Simulation summary

ferroelectric LiNbO3 (space group R3c, no. 161), Au incorporated on the Nb sublattice / r2SCAN meta-GGA (remark: this charge state isn't settled) / net atomic charge of Au from Bader analysis, defect charge state +4: 1.70 e / net atomic charge of Au from Bader analysis, defect charge state +3: 1.86 e / net atomic charge of Au from Bader analysis, defect charge state +2: 1.83 e / net atomic charge of Au from Bader analysis, defect charge state +1: 1.83 e